A vanadium-on-silicon substitution in alpha-silicon nitride (P31c, no. 159) (Wyckoff 6c, CN = 4 (N), d_avg = 1.74 Å) was studied in r2SCAN with HSE06 band edges (remark: this method missed its lab check on levels), where its 0–0 transition energy for hole capture starting from charge state -1 equals 3.07 eV, its Franck-Condon shift dFC for capture of a hole by a center of charge -1 equals 0.72 eV, its average vibrational quantum for hole capture by a center of charge -1 equals 103 meV, its S (Huang–Rhys, lower bound) for h⁺ capture at q = -1 equals 7.0, its classical hole capture barrier (q = -1) equals 1.90 eV and its emission linewidth at 300 K for hole capture by the -1 charge state equals 0.66 eV.
Within r2SCAN, an O atom (neighbours Ga at 1.92 Å (which has 5 O), In at 2.12 Å (5 O), In at 2.21 Å (6 O), In at 2.44 Å (4 O); 2.79 Å from the defect) at an O vacancy (charge +1; the missing O was bonded to 2 In and 1 Ga; nearest metals In at 2.1 Å, In at 2.3 Å, Ga at 3.3 Å, In at 3.4 Å and In at 3.6 Å) in amorphous In-Ga-O with In:Ga = 1:1 (remark: not checked against measurements; a learned potential made the glass; it may ionize in a larger cell; this form is never the stable one in HSE06) is found to have an A_iso(¹⁷O) of -140 MHz, a smallest-magnitude ¹⁷O A-tensor principal component of -131 MHz, an oxygen-17 principal hyperfine parameter A of intermediate magnitude of -132 MHz and a ¹⁷O hyperfine coupling Azz (largest-magnitude principal value) of -156 MHz.
the [1-10] symmetric tilt boundary Σ17(334) in Au (fcc) was studied in PBEsol (remark: the same calculation in r2SCAN missed its lab check; a lower structure may exist; may depend on the cell's size), where its grain-boundary energy, γGB equals 0.350 J/m².
Within ωB97M-V//ωB97X-D3(BJ), the gas-phase dissociation CHF2CN⁻ (much stretched) → CHFCN + F⁻ (parent molecule: difluoroacetonitrile) (remark: not checked against measurements; the ion is at best metastable; a dipole-bound anion wouldn't show in this basis) is found to have a ΔE of dissociation at 0 K of 1.02 eV.
Within ωB97M-V//ωB97X-D3(BJ), the gas-phase dissociation MgMe(NH2)⁻ → Mg(NH2) + CH3⁻ (remark: not checked against measurements; the ion is at best metastable) is found to have a ΔE of dissociation at 0 K of 2.80 eV.
Within LDA on r2SCAN+rVV10 geometries, a free-standing Hf0.5Zr0.5O2 slab (parent phase: monoclinic P21/c, orientation: (-101), cation layers: 8) (alternating Hf and Zr planes, 1 NH3 adsorbed per 35 Å² cell on each surface) (remark: not checked against measurements) is found to have a surface energy per unit area (mean of both faces, relative to the crystal and free NH3 at 0 K) of 1.01 J/m², an energy measured from the monoclinic (P21/c) bulk and a reservoir of free NH3 at 0 K of 276.8 meV per cation and an adsorption energy per NH3 relative to the bare film (negative if favorable) of -1.237 eV.
An O atom (bonded to 3 In and 1 Zn at 2.00 to 2.18 Å) in amorphous In-Ga-Zn-O (In:Ga:Zn = 5:1:3) (defect-free, melt-quenched sample 2) was studied in LAK on r2SCAN geometries (remark: such values missed their lab check; a learned potential made the glass), where its ¹⁷O quadrupole coupling constant (C_Q) equals 2.13 MHz.
Rh(cyclo[CCH2CH2CHCHCH2CH2CH])(EtCp) adsorbed on Rh(211) was studied in rev-vdW-DF2, where its net Bader charge of the adsorbate equals -0.04 e, its work function change upon adsorption at one adsorbate per 1.78 nm² equals -1.04 eV and its highest harmonic wavenumber of the adsorbate equals 3146 cm-1.